DFT results

According to PBEsol ΔSCF on r²SCAN+rVV10 geometries, a surface Hf atom (bonded to 5 O, and to O and C of the adsorbate; 0.8 Å below the adsorbate-free surface's top heavy atom) beside intact adsorbed CO2 on clean monoclinic HfO2(001) slab (coverage 0.95 per nm²) (remark: its lab check passed, but had no case like this; the surface is metastable, as it has a lower form; less sure for a transition metal in a compound) has a Hf 4f7/2 CLS relative to the substrate component of 0.36 eV.